First-principles data

| formula | system | method | remark | result |
|---|---|---|---|---|
| interstitial H in amorphous In-Ga-O with an In/Ga atomic ratio of 1/5 | mean over sites | HISS + transition-state theory with r²SCAN prefactors | a learned potential made the glass; not checked against measurements; a larger cell would probably lower r2SCAN's barrier at some sites | log10 of the lowest-barrier hop's rate per second (charge -1, from H on metal to a hydroxyl, at 100 °C) -4.3; log10 of the lowest-barrier hop's rate per second (charge -1, from H on metal to a hydroxyl, at 250 °C) 0.8 |
| interstitial H in amorphous In-Nb-O with an In/Nb atomic ratio of 5/1 | mean over sites | DD-PBE0 + transition-state theory with r²SCAN prefactors | a learned potential made the glass; not checked against measurements; only 4 of 12 sites gave a value; in r2SCAN it would probably ionise first at some sites | log10 of the lowest-barrier hop's rate per second (charge -1, from H on metal to a hydroxyl, at 100 °C) 1.4; log10 of the lowest-barrier hop's rate per second (charge -1, from H on metal to a hydroxyl, at 250 °C) 4.8; log10 of the lowest-barrier hop's rate per second (charge -1, from H on metal to a hydroxyl, at 400 °C) 6.7 |
| hydrogen interstitial (H_i) in a-In-Sn-Zn-O with In:Sn:Zn = 4:1:1 | mean over sites | HISS + transition-state theory with r²SCAN prefactors | a learned potential made the glass; not checked against measurements; only 5 of 18 sites gave a value; in r2SCAN it would probably ionise first at some sites; a larger cell would probably lower r2SCAN's barrier at most sites | log10 of the lowest-barrier hop's rate per second (charge -1, from H on metal to a hydroxyl, at 100 °C) 0.5; log10 of the lowest-barrier hop's rate per second (charge -1, from H on metal to a hydroxyl, at 250 °C) 4.3; log10 of the lowest-barrier hop's rate per second (charge -1, from H on metal to a hydroxyl, at 400 °C) 6.4 |
| hydrogen interstitial (H_i) in a-In-Ga-Sn-O with In:Ga:Sn = 1:1:1 | mean over sites | r²SCAN + transition-state theory | a learned potential made the glass; not checked against measurements; in r2SCAN it would probably ionise first at some sites | log10 of the lowest-barrier hop's rate per second (charge -1, H moves among the metals, at 100 °C) 4.6; log10 of the lowest-barrier hop's rate per second (charge -1, H moves among the metals, at 250 °C) 7.1; log10 of the lowest-barrier hop's rate per second (charge -1, H moves among the metals, at 400 °C) 8.5 |
| interstitial F in amorphous In-Zn-O with an In/Zn atomic ratio of 1/5 | mean over sites | r²SCAN + transition-state theory | a learned potential made the glass; not checked against measurements; a lower hop is often missed; one hop doesn't show how mobile it is | log10 of the lowest-barrier hop's rate per second (charge -1, F moves to another place, at 100 °C) 0.9; log10 of the lowest-barrier hop's rate per second (charge -1, F moves to another place, at 250 °C) 4.4; log10 of the lowest-barrier hop's rate per second (charge -1, F moves to another place, at 400 °C) 6.4 |
| a-In2O3 with interstitial Cl | mean over sites | HSE06 (relaxed in HSE06) + transition-state theory with r²SCAN prefactors | a learned potential made the glass; not checked against measurements; a lower hop is often missed; one hop doesn't show how mobile it is | log10 of the lowest-barrier hop's rate per second (charge -1, Cl moves to another place, at 100 °C) -10.5; log10 of the lowest-barrier hop's rate per second (charge -1, Cl moves to another place, at 250 °C) -3.7; log10 of the lowest-barrier hop's rate per second (charge -1, Cl moves to another place, at 400 °C) 0.0 |
| interstitial N2 in a-InGaZnO with In:Ga:Zn = 1:2:1 | mean over sites beside voids | HSE06 + transition-state theory with r²SCAN prefactors | a learned potential made the glass; not checked against measurements; a lower hop is often missed; one hop doesn't show how mobile it is | log10 of the lowest-barrier hop's rate per second (charge 0, N2 moves to another place, at 100 °C) -16.4; log10 of the lowest-barrier hop's rate per second (charge 0, N2 moves to another place, at 250 °C) -8.1; log10 of the lowest-barrier hop's rate per second (charge 0, N2 moves to another place, at 400 °C) -3.6 |
| one H substituting for O in amorphous In-Si-Zn oxide (In:Si:Zn = 3:1:2) | mean over sites | HISS + transition-state theory with r²SCAN prefactors | a learned potential made the glass; not checked against measurements | log10 of the lowest-barrier hop's rate per second (charge +1, from H on metal to a hydroxyl, at 100 °C) -3.3; log10 of the lowest-barrier hop's rate per second (charge +1, from H on metal to a hydroxyl, at 250 °C) 1.4; log10 of the lowest-barrier hop's rate per second (charge +1, from H on metal to a hydroxyl, at 400 °C) 4.1 |
| interstitial molecular O2 in amorphous InGaZnO4 quenched at 3 K/ps | mean over sites beside voids | HSE06 (relaxed in HSE06) + transition-state theory with r²SCAN prefactors | a learned potential made the glass; not checked against measurements; it may sooner change its charge at most sites; a lower hop is often missed; one hop doesn't show how mobile it is | log10 of the lowest-barrier hop's rate per second (charge 0, O2 moves to another place, at 100 °C) -10.7; log10 of the lowest-barrier hop's rate per second (charge 0, O2 moves to another place, at 250 °C) -4.2; log10 of the lowest-barrier hop's rate per second (charge 0, O2 moves to another place, at 400 °C) -0.6 |
| one H substituting for O in amorphous Ga-Sn-Zn oxide (Ga:Sn:Zn = 1:2:4) | mean over sites | HISS + transition-state theory with r²SCAN prefactors | a learned potential made the glass; not checked against measurements | log10 of the lowest-barrier hop's rate per second (charge +1, from H on metal to a hydroxyl, at 100 °C) -7.0; log10 of the lowest-barrier hop's rate per second (charge +1, from H on metal to a hydroxyl, at 250 °C) -1.2; log10 of the lowest-barrier hop's rate per second (charge +1, from H on metal to a hydroxyl, at 400 °C) 2.1 |
| one H substituting for O in amorphous In-Ga-Zn oxide (In:Ga:Zn = 1:1:4) | mean over sites | HISS + transition-state theory with r²SCAN prefactors | a learned potential made the glass; not checked against measurements | log10 of the lowest-barrier hop's rate per second (charge +1, from H on metal to a hydroxyl, at 250 °C) -1.4; log10 of the lowest-barrier hop's rate per second (charge +1, from H on metal to a hydroxyl, at 400 °C) 1.9 |
| hydrogen interstitial (H_i) in a-In-Ga-Zn-O with In:Ga:Zn = 2:2:1 | mean over sites | HSE06 (relaxed in HSE06) + transition-state theory with r²SCAN prefactors | a learned potential made the glass; not checked against measurements; leaves out hops that are too fast for the theory, which lowers the mean | log10 of the lowest-barrier hop's rate per second (charge +1, the proton moves to another O, at 250 °C) 7.2; log10 of the lowest-barrier hop's rate per second (charge +1, the proton moves to another O, at 400 °C) 8.5 |
| interstitial F in amorphous Ga-Zn-O with an Ga/Zn atomic ratio of 5/1 | mean over sites | HSE06 (relaxed in HSE06) + transition-state theory with r²SCAN prefactors | a learned potential made the glass; not checked against measurements; a lower hop is often missed; one hop doesn't show how mobile it is | log10 of the lowest-barrier hop's rate per second (charge -1, F moves to another place, at 100 °C) 1.4; log10 of the lowest-barrier hop's rate per second (charge -1, F moves to another place, at 250 °C) 4.6; log10 of the lowest-barrier hop's rate per second (charge -1, F moves to another place, at 400 °C) 6.4 |
| interstitial F in amorphous Ga-Zn oxide (Ga:Zn = 1:2) | mean over sites | HISS + transition-state theory with r²SCAN prefactors | a learned potential made the glass; not checked against measurements; a lower hop is often missed; one hop doesn't show how mobile it is | log10 of the lowest-barrier hop's rate per second (charge -1, F moves to another place, at 100 °C) 0.5; log10 of the lowest-barrier hop's rate per second (charge -1, F moves to another place, at 250 °C) 4.1; log10 of the lowest-barrier hop's rate per second (charge -1, F moves to another place, at 400 °C) 6.1 |
| interstitial O in amorphous In-Ga-Zn oxide (In:Ga:Zn = 10:1:1) | mean over sites | DD-PBE0 + transition-state theory with r²SCAN prefactors | a learned potential made the glass; not checked against measurements; it may sooner change its charge at most sites; a lower hop is often missed | log10 of the lowest-barrier hop's rate per second (charge 0, the O-O bond passes to another pair of O, at 100 °C) -6.6; log10 of the lowest-barrier hop's rate per second (charge 0, the O-O bond passes to another pair of O, at 250 °C) -0.9; log10 of the lowest-barrier hop's rate per second (charge 0, the O-O bond passes to another pair of O, at 400 °C) 2.2 |
| interstitial N2 in a-InGaZnO with In:Ga:Zn = 1:4:1 | mean over sites beside voids | HISS + transition-state theory with r²SCAN prefactors | a learned potential made the glass; not checked against measurements; a lower hop is often missed; one hop doesn't show how mobile it is | log10 of the lowest-barrier hop's rate per second (charge 0, N2 moves to another place, at 100 °C) -14.2; log10 of the lowest-barrier hop's rate per second (charge 0, N2 moves to another place, at 250 °C) -6.5; log10 of the lowest-barrier hop's rate per second (charge 0, N2 moves to another place, at 400 °C) -2.3 |
| interstitial H in amorphous In-Sn-O with an In/Sn atomic ratio of 5/1 | mean over sites | HISS + transition-state theory with r²SCAN prefactors | a learned potential made the glass; not checked against measurements; in r2SCAN it would probably ionise first at most sites; a larger cell would probably lower r2SCAN's barrier at some sites | log10 of the lowest-barrier hop's rate per second (charge -1, H moves among the metals, at 100 °C) 0.9; log10 of the lowest-barrier hop's rate per second (charge -1, H moves among the metals, at 250 °C) 4.5; log10 of the lowest-barrier hop's rate per second (charge -1, H moves among the metals, at 400 °C) 6.6 |
| oxygen interstitial (O_i) in a-In-Ga-Zn-O with In:Ga:Zn = 2:3:1 | mean over sites | HSE06 + transition-state theory with r²SCAN prefactors | a learned potential made the glass; not checked against measurements; it may sooner change its charge at most sites; a lower hop is often missed | log10 of the lowest-barrier hop's rate per second (charge 0, the O-O bond passes to another pair of O, at 100 °C) -6.5; log10 of the lowest-barrier hop's rate per second (charge 0, the O-O bond passes to another pair of O, at 250 °C) -0.9; log10 of the lowest-barrier hop's rate per second (charge 0, the O-O bond passes to another pair of O, at 400 °C) 2.2 |
| interstitial Cl in amorphous In-Zn-O with an In/Zn atomic ratio of 1/2 | mean over sites | HSE06 (relaxed in HSE06) + transition-state theory with r²SCAN prefactors | a learned potential made the glass; not checked against measurements; a lower hop is often missed; one hop doesn't show how mobile it is | log10 of the lowest-barrier hop's rate per second (charge -1, Cl moves to another place, at 100 °C) -1.8; log10 of the lowest-barrier hop's rate per second (charge -1, Cl moves to another place, at 250 °C) 2.2; log10 of the lowest-barrier hop's rate per second (charge -1, Cl moves to another place, at 400 °C) 4.5 |
| an O vacancy in amorphous In-Ga oxide (In:Ga = 2:1) | mean over sites | HSE06 + transition-state theory with r²SCAN prefactors | a learned potential made the glass; not checked against measurements; leaves out hops that are too fast for the theory, which lowers the mean | log10 of the lowest-barrier hop's rate per second (charge +2, the vacancy moves, at 100 °C) 5.1 |
| interstitial H in amorphous In-Ti-O with an In/Ti atomic ratio of 5/1 | mean over sites | r²SCAN + transition-state theory | a learned potential made the glass; not checked against measurements; in r2SCAN it would probably ionise first at some sites | log10 of the lowest-barrier hop's rate per second (charge -1, H moves among the metals, at 100 °C) 3.9; log10 of the lowest-barrier hop's rate per second (charge -1, H moves among the metals, at 250 °C) 6.5; log10 of the lowest-barrier hop's rate per second (charge -1, H moves among the metals, at 400 °C) 8.0 |
| oxygen interstitial (O_i) in a-In-Ga-Zn-O with In:Ga:Zn = 2:1:1 | mean over sites | HSE06 + transition-state theory with r²SCAN prefactors | a learned potential made the glass; not checked against measurements; it may sooner change its charge at most sites; a lower hop is often missed | log10 of the lowest-barrier hop's rate per second (charge 0, the O-O bond passes to another pair of O, at 100 °C) -5.8; log10 of the lowest-barrier hop's rate per second (charge 0, the O-O bond passes to another pair of O, at 250 °C) -0.4; log10 of the lowest-barrier hop's rate per second (charge 0, the O-O bond passes to another pair of O, at 400 °C) 2.6 |
| interstitial H in amorphous In-Y-O with an In/Y atomic ratio of 5/1 | mean over sites | HISS + transition-state theory with r²SCAN prefactors | a learned potential made the glass; not checked against measurements | log10 of the lowest-barrier hop's rate per second (charge +1, the proton moves to another O, at 100 °C) 4.3; log10 of the lowest-barrier hop's rate per second (charge +1, the proton moves to another O, at 250 °C) 6.8 |
| Cl_O defect in a-In-Ga-Zn-O with a cation ratio of In:Ga:Zn = 1:3:6 | mean over sites | HSE06 (relaxed in HSE06) + transition-state theory with r²SCAN prefactors | a learned potential made the glass; not checked against measurements; a lower hop is often missed; one hop doesn't show how mobile it is | log10 of the lowest-barrier hop's rate per second (charge +1, Cl moves to another place, at 100 °C) -3.4; log10 of the lowest-barrier hop's rate per second (charge +1, Cl moves to another place, at 250 °C) 1.4; log10 of the lowest-barrier hop's rate per second (charge +1, Cl moves to another place, at 400 °C) 4.0 |